hafnium zirconium nitride HfZrN2 (R-3m); PBEsol; average volume per atom 11.6 Å^3/atom